Compound, Space group, Case, Functional, Remark, Hf-177 isotropic HFCC [MHz], ¹⁷⁷Hf anisotropic hyperfine parameter b (A∥ = a + 2b) [MHz]
o-HfO2, No. 29, "N–N defect pair (N(O)–N(O)), charge +1, spin 1/2, on the O site with 3 Hf at a mean 2.10 Å and the O site with 3 Hf at a mean 2.10 Å, about C1 symmetry, nucleus: Hf with 6 O at 2.10 to 2.31 Å and 1 N at 2.17 Å, 3.04 Å from the atom with the most spin", DD-PBE0 on HSE06 geometries, the electron may be partly the host's own; the isotropic part lacks core polarization, 84.1, 6.95